| crystal | system | method | remark | quadrupole coupling C_Q of ⁷¹Ga [MHz] |
|---|---|---|---|---|
| non-crystalline InGaZnO4 | Ga atom (bonded to 4 O; 3.26 Å from the defect) at an O vacancy holding one H (charge +1; as H on metal; the missing O was bonded to 3 In and 1 Ga; nearest metals In at 1.9 Å, In at 2.1 Å, Ga at 2.4 Å, In at 2.4 Å and Ga at 3.3 Å) | LAK on r2SCAN geometries | such values missed their lab check; a learned potential made the glass; includes a lasting rearrangement of the glass | 20.0 |